Computed values

A C atom (in C4H10Al; bonded to 2 H, C and Al; C-C 1.54 Å, C-Al 1.96 Å) of the adsorbed product of the step O-H* + AlEt3 → O-AlEt2* + C2H6 on hydroxylated α-cristobalite SiO$_2$(101) (single silanols, 4.9 OH/nm²) (adsorbate coverage of 0.61 per nm²) was studied in HSE06 ΔSCF on r2SCAN+rVV10 geometries (remark: its lab check passed, but had no case like this; the product may have lower forms), where its C 1s core-level binding energy (CLBE, from the surface's pre-adsorption vacuum level, aligned to one measured peak) equals 288.65 eV.
A C atom (in C2H6Pt; bonded to 3 H and Pt; one of 2 alike) of reacted Pt(MeCp)Me3 (split into C8H13Pt (on Si) and CH3 (on Si)) on bare Si(100) p(2×2) surface with tilted dimers (adsorbate coverage of 0.85 per nm²) was studied in PBEsol ΔSCF on r2SCAN+rVV10 geometries (remark: its lab check passed, but had no case like this; other products may be lower), where its C 1s core-level binding energy (CLBE, from the surface's pre-adsorption vacuum level, aligned to one measured peak) equals 288.71 eV.
A C atom (in C12H10Mo; bonded to H, 2 C and Mo; one of 7 alike) of reacted Mo(C6H6)2 (split into C12H10Mo (on Ru) and 2 × H (on Ru)) on bare Ru(0001) (coverage 0.99 per nm²) was studied in RPBE ΔSCF on r2SCAN+rVV10 geometries (remark: its lab check passed, but had no case like this; other products may be lower), where its C 1s XPS peak position on a Fermi-referenced binding-energy scale calibrated with one measured line equals 284.68 eV.
Within PBEsol ΔSCF on r2SCAN+rVV10 geometries, a C atom (bonded to 3 H and N; one of 6 alike) of intact adsorbed HfCp(NMe2)3 on monoclinic HfO$_2$($\bar{1}$11) hydroxylated to 2.3 bridged and 2.3 terminal OH groups/nm² (adsorbate coverage of 0.76 per nm²) (remark: its lab check passed, but had no case like this) is found to have a C 1s core-level binding energy (CLBE, from the surface's pre-adsorption vacuum level, aligned to one measured peak) of 290.44 eV.
A C atom (bonded to 3 H and N; one of 4 alike) of intact adsorbed SiMe2(NMe2)2 on clean (111) surface of iridium (adsorbate coverage of 0.98 per nm²) was studied in r2SCAN ΔSCF on r2SCAN+rVV10 geometries (remark: its lab check passed, but had no case like this), where its C 1s XPS peak position on a Fermi-referenced binding-energy scale calibrated with one measured line equals 285.53 eV.
A C atom (in C2CoNO3; bonded to O and Co; one of 2 alike) of reacted Co(CO)3(NO) (split into C2CoNO3 (on Co and Si) and CO (on Co)) on CoSi$_2$(111) (bare, Si-Co-Si termination) (adsorbate coverage of 0.91 per nm²) was studied in PBEsol ΔSCF on r2SCAN+rVV10 geometries (remark: its lab check passed, but had no case like this; other products may be lower), where its C 1s XPS peak position on a Fermi-referenced binding-energy scale calibrated with one measured line equals 286.40 eV.
A C atom (in C2H5Zn; bonded to 3 H and C) of reacted ZnEt2 (split into C2H5Zn (on Rh) and C2H5 (on Rh)) on clean (111) surface of rhodium (adsorbate coverage of 1.01 per nm²) was studied in r2SCAN ΔSCF on r2SCAN+rVV10 geometries (remark: its lab check passed, but had no case like this; other products may be lower; the hole is probably overscreened in this small cell; a charge-transfer final state, so the main line may lie higher), where its C 1s XPS peak position on a Fermi-referenced binding-energy scale calibrated with one measured line equals 284.29 eV.
A C atom (bonded to 2 H, C and Ga; one of 3 alike) of intact adsorbed GaEt3 on NH$_2$/NH-terminated β-Si$_3$N$_4$(0001) with 6.0 NH$_2$ nm⁻² and 6.0 NH nm⁻² (adsorbate coverage of 0.67 per nm²) was studied in PBEsol ΔSCF on r2SCAN+rVV10 geometries (remark: its lab check passed, but had no case like this), where its C 1s core-level binding energy (CLBE, from the surface's pre-adsorption vacuum level, aligned to one measured peak) equals 287.41 eV.
A C atom (bonded to O and 3 C) of gaseous 1-methoxy-2-methyl-2-propanol (Hmmp) (molecule in isolation) was studied in r2SCAN ΔSCF on r2SCAN+rVV10 geometries, where its C 1s photoelectron peak position on a vacuum-referenced binding-energy scale calibrated with one experimental line equals 292.07 eV, its C 1s core-level shift with respect to C bound to 4 H atoms in gaseous CH$_4$ equals 1.23 eV, its initial-state contribution to the C 1s core-level shift relative to C bonded to 4 H in gas-phase CH$_4$ equals 2.17 eV and its core-hole screening part of the C 1s CLS relative to C coordinated to 4 H in an isolated CH$_4$ molecule equals -0.94 eV.
A C atom (bonded to 2 O and C) of intact adsorbed tBuCOOH on (110) surface of molybdenum with a 2×1 superstructure of oxygen in threefold hollows at half-monolayer coverage (adsorbate coverage of 0.89 per nm²) was studied in RPBE ΔSCF on r2SCAN+rVV10 geometries (remark: its lab check passed, but had no case like this), where its C 1s XPS peak position on a Fermi-referenced binding-energy scale calibrated with one measured line equals 287.30 eV.
Within PBEsol ΔSCF on r2SCAN+rVV10 geometries, a C atom (in CH3; bonded to 3 H, and to Al of the surface) of reacted AlMe2(OiPr) (split into C4H10AlO (on Al and O) and CH3 (on Al)) on clean α-Al$_2$O$_3$(0001) surface (adsorbate coverage of 0.73 per nm²) (remark: its lab check passed, but had no case like this; other products may be lower) is found to have a C 1s core-level binding energy (CLBE, from the surface's pre-adsorption vacuum level, aligned to one measured peak) of 288.94 eV.
A C atom (bonded to 3 F and C; one of 2 alike) of intact adsorbed hexafluoroacetylacetone (enol) on pristine (010) facet of Pnma NiSi (smallest lattice constant b) (adsorbate coverage of 0.89 per nm²) was studied in RPBE ΔSCF on r2SCAN+rVV10 geometries (remark: its lab check passed, but had no case like this; the thin slab distorts; the surface is metastable, as it has a lower form), where its C 1s XPS peak position on a Fermi-referenced binding-energy scale calibrated with one measured line equals 291.59 eV.